First-principles data

We ran r2SCAN on ordered In0.25Ga1.75O3(100) (space group P-1) (top layer O, then Ga, O and Ga) and found that its outward shift δz of outer O atoms with respect to mid-slab is 0.06 Å.
We ran HSE06 on the (011) surface of Ga2GeO5 (space group Pnnm) (ending in O over GaO2, from the bulk band edges) and found that its electron affinity is 4.24 eV.
When ordered Cd0.5Zn0.5Te0.5Se0.5(001) (space group Cc) (top layer Cd (out of CdZn), then TeSe, from the bulk band edges) is calculated with HSE06, the VBM depth below vacuum is 5.54 eV.
We ran r2SCAN+rVV10 on La2Te(103) (space group I4/mmm) (top layer La, then Te and, on the other side, top layer Te, then La) and found that its averaged surface energy E_surf is 0.99 J/m^2 and its tensile surface stress averaged over both faces and all in-plane directions is 1.3 N/m.